Simulation summary

compound  system  functional  remark  result
amorphous Al2O3 on amorphous InGaZnO4  Al atom (bonded to 4 O at 1.75 to 1.82 Å; 1.3 Å from the defect's centre; 0.1 Å into the amorphous InGaZnO4 from the interface) at an O vacancy with added 2 Cl (charge 0; 0.9 Å into the amorphous InGaZnO4 from the interface) in a stack  HSE06 ΔSCF  atoms' shifts narrowly missed their lab check; one small model of the interface; includes a wider rearrangement of the stack; the frozen core made Al's shifts 12% off in test molecules  ΔE_B(Al 2p) relative to the same atom in the defect-free system 0.46 eV
cubic Sc2O3  Al_{Sc}–V_{O} center, charge 0, on the Sc site with 6 O at 2.12 Å, atom: Al with 5 O at 1.90 to 1.97 Å, part of the defect  HSE06 ΔSCF on r²SCAN geometries  such values missed their lab check, which had only other elements  Al 2p core-level binding energy shift relative to substitutional Al on the Sc site in charge state 0 -0.45 eV